Within SevenNet-0+D3(BJ) (machine-learned potential), PtSnTiS6 (R3) (-2.4% biaxial strain in the (0001) plane) (remark: doubtful: it relaxed to a cell whose proportions differ from the given one's by over 8%) is found to have a total energy per atom referenced to zero strain of 8.286 meV atom⁻¹ and a mean biaxial stress (tension positive) of -2.943 GPa. TaRb2FrO4 (I-42m) (-2% biaxial strain in the (001) plane) was studied in r²SCAN, where its total energy per atom referenced to zero strain equals 2.337 meV atom⁻¹ and its mean biaxial stress (tension positive) equals -0.706 GPa. Within CHGNet 0.3.0+D3(BJ) (machine-learned potential), SrLiNaSiO4 (I-4) (-3% biaxial strain in the (001) plane, other dimensions held) is found to have a total energy per atom referenced to zero strain of 15.74 meV atom⁻¹ and a mean biaxial stress (tension positive) of -7.681 GPa. CdGaSbTe (R3m) (+1.5% biaxial strain in the (0001) plane) was studied in PBEsol, where its total energy per atom referenced to zero strain equals 3.478 meV atom⁻¹ and its mean biaxial stress (tension positive) equals 1.243 GPa. Within PBEsol, PdLa2Mg2 (I4/mmm) (+3% biaxial strain in the (001) plane) is found to have a total energy per atom referenced to zero strain of 7.351 meV atom⁻¹ and a mean biaxial stress (tension positive) of 1.317 GPa. Within PBEsol, K2S (Fm-3m) (+3% uniaxial strain along [111]) is found to have a total energy per atom referenced to zero strain of 2.018 meV atom⁻¹ and a σ (uniaxial, tension positive) of 0.672 GPa. Within PBEsol, Zn2MgS2Se (I-4m2) (+1.5% shear strain between [110] and [001]) is found to have a total energy per atom referenced to zero strain of 0.540 meV atom⁻¹ and a τ of 0.537 GPa. Within r²SCAN, ordered Ge0.75Si0.25 (P-4m2) (+3% uniaxial strain along [001], other dimensions held) is found to have a total energy per atom referenced to zero strain of 8.232 meV atom⁻¹ and a σ (uniaxial, tension positive) of 4.093 GPa. Within MACE-MPA-0 (machine-learned potential), Zn2CdBeS4 (R3m) (+3% biaxial strain in the (0001) plane) is found to have a total energy per atom referenced to zero strain of 13.85 meV atom⁻¹ and a mean biaxial stress (tension positive) of 3.522 GPa. Within PBEsol, Rb2HgO2 (I4/mmm) (-2% biaxial strain in the (110) plane) is found to have a total energy per atom referenced to zero strain of 5.191 meV atom⁻¹ and a mean biaxial stress (tension positive) of -1.697 GPa. Within MACE-MPA-0 (machine-learned potential), ordered SnSe0.5S1.5 (R-3m) (+1.2% biaxial strain in the (0001) plane) is found to have a total energy per atom referenced to zero strain of 1.840 meV atom⁻¹ and a mean biaxial stress (tension positive) of 0.967 GPa. Within PET-OMat-S (machine-learned potential), TaCrC (P3m1) (-0.75% biaxial strain in the (11-20) plane) is found to have a total energy per atom referenced to zero strain of 1.899 meV atom⁻¹ and a mean biaxial stress (tension positive) of -3.643 GPa.